First-principles data

GGA-PBEsol predicts that BaO [F-43m, no. 216] has an average lattice thermal conductivity at room temperature of 16.37 W/(m·K) and an isotropic average of the lattice thermal conductivity tensor at room temperature in the absence of isotopic disorder of 16.52 W/(m·K). In the lab, BaO (Fm-3m) shows a thermal conductivity of 3 W/(m K) (ceramic, 298 K).
PET-OMAD-S (machine-learned potential) predicts that MgSiO3 [R32, no. 155] (at p = 4 GPa) has an average lattice thermal conductivity at room temperature of 18.78 W/(m·K), a 300 K lattice thermal conductivity (LTC) transverse to the c axis of 16.25 W/(m·K), a κL,c(300 K) of 23.85 W/(m·K) and an isotropic average of the lattice thermal conductivity tensor at room temperature in the absence of isotopic disorder of 19.02 W/(m·K). Experiment gives MgSiO3 (enstatite, Pbca) at ambient pressure a thermal conductivity of 4.34 W/(m K) (293 K) and a thermal conductivity of 4.47 W/(m K) (293 K).